Calculations on non-crystalline Se50Te26Ge24 with r2SCAN with HSE06's shift (remark: a learned potential made the glass; this method failed a lab check: Tauc gap, between like materials) yield a calculated E_Tauc of 1.26 eV.

With r2SCAN+rVV10, we obtain for non-crystalline Se39S31Ge23As7 (remark: a learned potential made the glass) a volumetric mass density of 3.552 g/cc, a Young's modulus of 14.8 GPa, an average coordination number of 2.53, an avg. bond length of 2.314 angstrom and a formation energy of -0.174 eV per atom.

With r2SCAN meta-GGA, we obtain for non-crystalline TiO2-SiO2 (molar ratio 72:28) (remark: a learned potential made the glass) a low-frequency dielectric constant of 16.4.

Calculations on amorphous Si73La27 oxide with r2SCAN meta-GGA (remark: a learned potential made the glass) yield a low-frequency dielectric constant of 8.85.